{"compound": "amorphous SiO2 with 4.1 Si-CH3 per nm²", "system": "C atom (bonded to 2 N, and to Si of the surface) of intact adsorbed 1,3-dimethylimidazol-2-ylidene, coverage 0.69 per nm²", "method": "HSE06 ΔSCF on r2SCAN+rVV10 geometries", "remark": "not checked against measurements; one small patch, and a learned potential made the glass", "core-level C 1s binding-energy shift (relative to C bonded to 2 N in gaseous IMe) [eV]": 1.37}